When Mo1 S1 Se1 (P6₃mc, #186) (+2.25% biaxial strain in the (0001) plane) is calculated with LDA, the mean atomic volume is 18.7 Å³ per atom. When copper thiogallate (CuGaS₂) (P3m1, #156) (-1.5% biaxial strain in the (0001) plane) is calculated with LDA, the electronic density of states near the Fermi level (within about 0.2 eV) is 0.138 states/eV per atom.